{"compound": "CaLa2Te4", "space_group": "I-42d, tetragonal", "system": "holes", "method": "r²SCAN with spin–orbit coupling", "maximum S²σ/τ at 300 K for abs(S) ≥ 100 μV/K [×10¹⁰ W/(m K² s)]": 4.8}
{"compound": "AgAlSnTe4", "space_group": "I-4, tetragonal", "system": "conduction electrons", "method": "r²SCAN with spin–orbit coupling", "remark": "The undoped crystal's own electrons and holes change the coefficient by 10 μV/K or more up to 10¹⁹ per cm³ at 900 K, and the second set's often at heavier doping and lower temperature too. Those values hang on the gap, and on giving electrons and holes the same relaxation time. r2SCAN usually makes a gap too narrow. HSE06 gives these bands a gap of 0.96 eV", "maximum S²σ/τ at 300 K for abs(S) ≥ 100 μV/K [×10¹⁰ W/(m K² s)]": 2.5, "maximum S²σ/τ at 600 K for abs(S) ≥ 100 μV/K [×10¹⁰ W/(m K² s)]": 7.1, "maximum S²σ/τ at 900 K for abs(S) ≥ 100 μV/K [×10¹⁰ W/(m K² s)]": 21}
{"compound": "Na3SmBr6", "space_group": "R-3, rhombohedral", "system": "holes", "method": "HSE", "maximum power factor divided by relaxation time at 300 K [×10¹⁰ W/(m K² s)]": 15, "maximum power factor divided by relaxation time at 600 K [×10¹⁰ W/(m K² s)]": 20, "maximum power factor divided by relaxation time at 900 K [×10¹⁰ W/(m K² s)]": 22}
{"compound": "TeO2", "space_group": "P-1, triclinic", "system": "conduction electrons", "method": "r²SCAN with spin–orbit coupling", "maximum S²σ/τ at 300 K for abs(S) ≥ 100 μV/K [×10¹⁰ W/(m K² s)]": 13}